Simulation summary

Formula & System & Functional & Remark & Result \\
\hline
Ir(CH2CHCH2)3 on NH-precovered Ir(111) (5.6 NH/nm²) & simulation cell of 1.61 nm² in the surface plane & r2SCAN+rVV10//rev-vdW-DF2 & the same calculation in rev-vdW-DF2 missed its lab check on clean surfaces; the layer has a lower arrangement that the search missed; the search may have missed a lower arrangement of the layer & adsorption energy (negative if bound) -0.95 eV \\
HNMe2 adsorbed on Ge(110), with one H on each top Ge atom & molecularly adsorbed at 0.74 per nm² & r2SCAN+rVV10 & not checked against measurements & adsorption energy (negative if bound) -0.32 eV \\
iPrOH adsorbed on GaN(0001), with NH2 on three in four of the top Ga atoms and NH3 on the rest & molecularly adsorbed at 0.95 per nm² & RPBE-D3//r2SCAN+rVV10 & not checked against measurements; the slab has an unscreened polarization field & adsorption energy (negative if bound) -0.44 eV \\
RuCp2 adsorbed on Al/Ru-terminated RuAl(110) & - & optB88-vdW//rev-vdW-DF2 & the same calculation in rev-vdW-DF2 missed its lab check & adsorption energy (negative if bound) -0.86 eV; formation energy (against Ru(s), CH4(g) and H2(g)) 11.09 eV \\
Cl atom on Ni-terminated δ-Ni2Si(100) with axes b < a < c and a precoverage of 7.6 O atoms nm⁻² & simulation cell of 1.05 nm² in the surface plane & rev-vdW-DF2 & this method missed its lab check on clean surfaces; the surface itself rearranges; the layer has a lower arrangement that the search missed; may include a further rebuilding of the surface & adsorption energy (negative if bound) -3.47 eV \\
NH3 on ethylbenzene-modified Mo(321) (1.2 ethylbenzene molecules nm⁻²) & 1.67 nm² cell, PhEt: ethylbenzene & optB88-vdW//rev-vdW-DF2 & the same calculation in rev-vdW-DF2 missed its lab check on clean surfaces & adsorption energy (negative if bound) -1.03 eV \\
WF6 adsorbed on a fluorinated hexagonal La2O3(0001) surface carrying 15.0 F atoms per nm² & molecularly adsorbed at 0.83 per nm² & HSE06-D3//r2SCAN+rVV10 & not checked against measurements; one of several forms of this termination; the surface is metastable, as it has a lower form & adsorption energy (negative if bound) -0.64 eV \\
CoCp2 adsorbed on fluorinated bixbyite Y2O3(111), with 3.1 bridging F per nm² & coverage 0.52 per nm², intact & rev-vdW-DF2//r2SCAN+rVV10 & not checked against measurements & adsorption energy (negative if bound) -1.08 eV \\
Sc(Me-amd)3 adsorbed on Al/Sc-terminated Al3Sc(111) precovered with 2.5 CH3CH(CH2)CH3 per nm² & 2.03 nm² cell, Me-amd: N,N'-dimethylacetamidinate & rev-vdW-DF2 & this method missed its lab check on clean surfaces & adsorption energy (negative if bound) -1.86 eV; change in adsorption energy from the clean surface (positive if weaker) 0.75 eV \\
atomic Cl adsorbed on Si-terminated MnP-type RhSi(011) (axes b < a < c) precovered with 8.8 Cl per nm² & 1.58 nm² cell & RPBE//rev-vdW-DF2 & the same calculation in rev-vdW-DF2 missed its lab check on clean surfaces & adsorption energy (negative if bound) -1.83 eV; change in adsorption energy from the clean surface (positive if weaker) 1.47 eV \\
SiHCl3 adsorbed on Ru/Si-terminated CsCl-type RuSi(110) precovered with 6.2 CO per nm² & simulation cell of 0.97 nm² in the surface plane & RPBE//rev-vdW-DF2 & the same calculation in rev-vdW-DF2 missed its lab check on clean surfaces & adsorption energy (negative if bound) 0.49 eV \\
CH4 adsorbed on Si-terminated tetragonal MoSi2(112) precovered with 6.5 CH3 per nm² & 1.24 nm² cell & rev-vdW-DF2 & this method missed its lab check on clean surfaces; the surface itself rearranges; the layer has a lower arrangement that the search missed; may include a further rebuilding of the surface & adsorption energy (negative if bound) -0.13 eV; change in adsorption energy from the clean surface (positive if weaker) 0.01 eV \\
Co(CH2CHCH2)(CO)3 adsorbed on the CH3-precovered Si-terminated CoSi2(111) surface (5.4 CH3/nm²) & simulation cell of 1.49 nm² in the surface plane & RPBE//rev-vdW-DF2 & the same calculation in rev-vdW-DF2 missed its lab check on clean surfaces; the surface itself rearranges & adsorption energy (negative if bound) 0.33 eV \\
RuCp2 adsorbed on hydroxylated MgO(111), with 13.1 bridging OH per nm² & coverage 1.09 per nm², intact & HSE06-D3//r2SCAN+rVV10 & not checked against measurements & adsorption energy (negative if bound) -0.80 eV \\
octafluorocyclobutane adsorbed on fluorinated rutile TiO2(110), with 5.2 terminal F and 5.2 bridging F per nm² & molecularly adsorbed at 0.87 per nm² & RPBE-D3//r2SCAN+rVV10 & not checked against measurements; depends on the slab's thickness; the surface is metastable, as it has a lower form & adsorption energy (negative if bound) -0.20 eV \\
EtSH adsorbed on bare rutile GeO2(110) & coverage 0.93 per nm², intact & HSE06-D3//r2SCAN+rVV10 & not checked against measurements; depends on the slab's thickness & adsorption energy (negative if bound) -1.63 eV \\
N adatom on freestanding monolayer MoSe2 & adsorbate surface density 0.66 × 10¹⁸ m⁻² & r2SCAN+rVV10 & not checked against measurements; at best metastable, as a reacted form is lower in r2SCAN+rVV10 & adsorption energy (negative if bound) -1.88 eV; adsorption energy (against half a free N2 molecule) 2.91 eV \\
acetylacetone (enol) adsorbed on bare β-Si3N4(10-10) & molecularly adsorbed at 0.76 per nm² & r2SCAN+rVV10 & not checked against measurements; at best metastable, as a reacted form is lower in r2SCAN+rVV10; a bond of the surface opens & adsorption energy (negative if bound) -3.46 eV \\
MoI3 adsorbed on Si-terminated Mo3Si(110) with 17.7 × 10¹⁴ atoms/cm² of predeposited Si & simulation cell of 1.35 nm² in the surface plane & r2SCAN+rVV10//rev-vdW-DF2 & the same calculation in rev-vdW-DF2 missed its lab check on clean surfaces; the surface itself rearranges; the search may have missed a lower arrangement of the layer & adsorption energy (negative if bound) -4.90 eV; change in adsorption energy from the clean surface (positive if weaker) 0.09 eV \\
SiH3CH3 adsorbed on Si-terminated NbSi2(10-12) precovered with 7.8 CH3 per nm² & 1.53 nm² cell & r2SCAN+rVV10//rev-vdW-DF2 & the same calculation in rev-vdW-DF2 missed its lab check on clean surfaces; the surface itself rearranges; may include a further rebuilding of the surface & adsorption energy (negative if bound) -0.23 eV \\
CO/NiAl(100) (Al-terminated) & - & rev-vdW-DF2 & this method missed its lab check & adsorption energy (negative if bound) -1.83 eV; formation energy (against CH4(g), H2O(g) and H2(g)) 0.92 eV \\
atomic I adsorbed on Ru(0001) precovered with 1.9 (Cp) per nm² & 1.59 nm² cell & optB88-vdW//rev-vdW-DF2 & the same calculation in rev-vdW-DF2 missed its lab check on clean surfaces & adsorption energy (negative if bound) -3.47 eV \\
Ti(NMe2)4 adsorbed on hydroxylated β-Ga2O3(010), with 5.8 terminal OH and 5.8 bridging OH per nm² & molecularly adsorbed at 0.73 per nm² & rev-vdW-DF2//r2SCAN+rVV10 & not checked against measurements; partly dissociated, with a bond stretched by over 18%; at best metastable, as a reacted form is lower in r2SCAN+rVV10 & adsorption energy (negative if bound) -0.99 eV \\
CHCCHCO(ads) on Rh(100) & - & rev-vdW-DF2 & this method missed its lab check & adsorption energy (negative if bound) -4.52 eV; formation energy (against CH4(g), H2O(g) and H2(g)) 4.06 eV \\